DFT results

We ran WC on W₂Pt₂TiHf in Imm2 and found that its N(E) within ~0.2 eV of EF is 1.057 states/eV per atom.
We ran N12 on Ga₃BP₃Sb in P3m1 and found that its N(E) within ~0.2 eV of EF is 0.143 states/eV per atom.